DFT results

r2SCAN+rVV10 gives CoGaTaS5 (P63mc) a density of 5.42 g/cm³, an energy above competing phases of 135 meV/atom, a cohesive energy of 4.72 eV/atom and a states at Fermi level of 0.21 per eV per atom.